First-principles data

cubic BaSe(100)/monoclinic BiO$_{2}$(11$\bar{1}$) heterojunction
functional: r2SCAN+rVV10 with HSE06 band edges
valence band offset ΔE$_{v}$ (positive if lower in BiO$_{2}$): 1.70 eV
conduction band offset ΔE$_{c}$ (positive if lower in BiO$_{2}$): 2.05 eV

cubic GaAs(110)/cubic AlAs(110) heterojunction
functional: r2SCAN+rVV10 with HSE06 band edges
valence band offset ΔE$_{v}$ (positive if lower in AlAs): 0.65 eV
measured: the interface of AlAs with GaAs: valence band offset = 0.4 eV (in size, (110) face, GaAs grown on AlAs at 580 C, XPS)

cubic InAs(110)/tetragonal CdZnTe$_{2}$(100) [zincblende (110)] heterojunction, coincidence cell 3
functional: r2SCAN+rVV10 with dielectric-dependent hybrid r2SCAN band edges
remark: this method missed its lab check
valence band offset ΔE$_{v}$ (positive if lower in CdZnTe$_{2}$): 0.26 eV
conduction band offset ΔE$_{c}$ (positive if lower in CdZnTe$_{2}$): -1.26 eV

hexagonal WS$_{2}$(0001)/perovskite GdGaO$_{3}$(110) heterojunction
functional: r2SCAN+rVV10 with HSE06 band edges
remark: 4f levels left out
valence band offset ΔE$_{v}$ (positive if lower in GdGaO$_{3}$): 2.39 eV
conduction band offset ΔE$_{c}$ (positive if lower in GdGaO$_{3}$): -1.93 eV

tetragonal AlGaAs$_{2}$(100) [zincblende (110)]/tetragonal CuGaSe$_{2}$(110) heterojunction
functional: r2SCAN+rVV10 with HSE06 band edges
remark: not checked against measurements
valence band offset ΔE$_{v}$ (positive if lower in CuGaSe$_{2}$): 0.21 eV
conduction band offset ΔE$_{c}$ (positive if lower in CuGaSe$_{2}$): 0.60 eV

cubic GaP(110)/cubic ZnS(110) heterojunction
functional: r2SCAN+rVV10 with dielectric-dependent hybrid r2SCAN band edges
valence band offset ΔE$_{v}$ (positive if lower in ZnS): 1.35 eV
measured: the interface of ZnS with GaP: valence band offset = 0.83 eV (GaP's edge is the higher)

tetragonal ZnSnAs$_{2}$(100)/tetragonal InGaP$_{2}$(001) [zincblende (100)] heterojunction, coincidence cell 4
functional: r2SCAN+rVV10 with dielectric-dependent hybrid r2SCAN band edges
remark: not checked against measurements
valence band offset ΔE$_{v}$ (positive if lower in InGaP$_{2}$): 0.53 eV
conduction band offset ΔE$_{c}$ (positive if lower in InGaP$_{2}$): -0.74 eV

rhombohedral MoS$_{2}$(0001)/trigonal SnS$_{2}$(0001) heterojunction
functional: r2SCAN+rVV10 with HSE06 band edges
valence band offset ΔE$_{v}$ (positive if lower in SnS$_{2}$): 1.63 eV
conduction band offset ΔE$_{c}$ (positive if lower in SnS$_{2}$): 0.76 eV

R-3m RbYS2(10-14) on P21/c La2SiO5(010)
functional: r2SCAN+rVV10 with HSE06 band edges
valence band offset ΔE$_{v}$ (positive if lower in La$_{2}$SiO$_{5}$): 1.80 eV
conduction band offset ΔE$_{c}$ (positive if lower in La$_{2}$SiO$_{5}$): -1.22 eV

cubic Li$_{2}$Te(110)/chalcopyrite CuInTe$_{2}$(110) heterojunction
functional: r2SCAN+rVV10 with HSE06 band edges
valence band offset ΔE$_{v}$ (positive if lower in CuInTe$_{2}$): -0.89 eV
conduction band offset ΔE$_{c}$ (positive if lower in CuInTe$_{2}$): 1.20 eV

Amm2 La4O4Se3(010) on I4/mmm Rb2CaH4(001)
functional: r2SCAN+rVV10 with HSE06 band edges
valence band offset ΔE$_{v}$ (positive if lower in Rb$_{2}$CaH$_{4}$): 0.55 eV
conduction band offset ΔE$_{c}$ (positive if lower in Rb$_{2}$CaH$_{4}$): -1.65 eV

Fm-3m PbTe(110) on Fdd2 Ag2O3(110)
functional: r2SCAN+rVV10 with HSE06 band edges
valence band offset ΔE$_{v}$ (positive if lower in Ag$_{2}$O$_{3}$): 1.47 eV